* boron substituting for a threefold-coordinated silicon atom bonded to three nitrogen atoms close to the interface of SiO2 on Si3N4, distance from interface 1 into the amorphous Si3N4: 6.8 Å: TASK (remark: one site in one model; the same calculation in HSE06 missed its lab check) transition level above valence band of amorphous Si3N4 (0/-2) 2.59 eV